DFT results

According to a model fitted to full electron-phonon transport (PBEsol, on bands fitted to HSE06's), Al2BeN4Si (I-42m) (carriers: electrons) has an n-type PF_max (averaged over directions, model fitted to full electron-phonon matrix elements) of 22 μW/(cm K²).
At the a model fitted to full electron-phonon transport (PBEsol, on bands fitted to HSE06's) level, MgGeAs2 (I-42d) (carriers: electrons) shows an n-type PF_max (averaged over directions, model fitted to full electron-phonon matrix elements) of 17 μW/(cm K²).